We ran ωB97M-V//ωB97X-D3(BJ) on the electron-induced loss of a singly charged sulfur cation from gas-phase HfS2 leaving neutral HfS and 2 free electrons (remark: not checked against measurements) and found that its thermochemical threshold at 0 K is 14.83 eV.
We ran r²SCAN-D4//ωB97X-D3(BJ) on CrF2⁺ formation from gas-phase CrOF2 (e⁻ + CrOF2 → CrF2⁺ + O + 2e⁻) (remark: not checked against measurements) and found that its thermochemical threshold at 0 K is 15.03 eV.
When the gas-phase dissociative electron attachment e⁻ + HfCl2(NEt2) → HfCl(NEt2) + Cl⁻ is calculated with r²SCAN-D4//ωB97X-D3(BJ) (remark: not checked against measurements; the spin-orbit correction may lower a closed shell slightly too much), the thermochemical threshold at 0 K is 1.90 eV.
When the gas-phase ion-pair formation e⁻ + Mo(NtBu)2Cl → Mo(NtBu)Cl⁻ + NtBu⁺ (rearranged) + e⁻ is calculated with B2GP-PLYP-D3(BJ)//ωB97X-D3(BJ) (remark: not checked against measurements; spin-contaminated), the thermochemical threshold at 0 K is 9.54 eV.
When the gas-phase ion-pair formation e⁻ + ZrMeCl → ZrCl⁺ + CH3⁻ + e⁻ is calculated with ωB97M-V//ωB97X-D3(BJ) (remark: not checked against measurements; a ground state's spin is unsure), the thermochemical threshold at 0 K is 9.59 eV.
We ran r²SCAN-D4//ωB97X-D3(BJ) on the electron-attachment-induced cleavage of vapor-phase PtCl3 into neutral PtCl2 and the atomic chlorine anion (remark: not checked against measurements) and found that its thermochemical threshold at 0 K is -1.57 eV.
We ran ωB97M-V//ωB97X-D3(BJ) on the gas-phase dissociative electron attachment e⁻ + SeH(tBu) → SeH + tBu⁻ (remark: not checked against measurements) and found that its thermochemical threshold at 0 K is 2.62 eV.
We ran B2GP-PLYP-D3(BJ)//ωB97X-D3(BJ) on the gas-phase dissociative electron attachment e⁻ + NiBr(NH2) → NiBr⁻ + NH2 (remark: not checked against measurements; a ground state's spin is unsure; an electronic state is unsure) and found that its thermochemical threshold at 0 K is 1.87 eV.
We ran PBE0-D3(BJ)//ωB97X-D3(BJ) on the gas-phase dissociative ionization e⁻ + Ni(CO)2(CNMe) → Ni(CO)2⁺ + CNMe + 2 e⁻ (CNMe: methyl isocyanide) (remark: not checked against measurements; the double hybrid and the other functionals disagree) and found that its thermochemical threshold at 0 K is 9.11 eV.
We ran ωB97M-V//ωB97X-D3(BJ) on the dipolar dissociation (DD) channel e⁻ + CHI → I⁻ + [CH]⁺ + e⁻ (gas phase) (remark: not checked against measurements; a ground state's spin is unsure) and found that its thermochemical threshold at 0 K is 10.35 eV.
When the gas-phase dissociative ionization e⁻ + BMe2(NEtMe) → BMe(NEtMe)⁺ + CH3 + 2 e⁻ is calculated with ωB97M-V//ωB97X-D3(BJ) (remark: not checked against measurements), the thermochemical threshold at 0 K is 9.81 eV.
When the electron-induced loss of a singly charged fluorine cation from gas-phase SnFBr3 leaving neutral SnBr3 and 2 free electrons is calculated with CCSD(T)//ωB97X-D3(BJ) (remark: not checked against measurements), the thermochemical threshold at 0 K is 21.95 eV.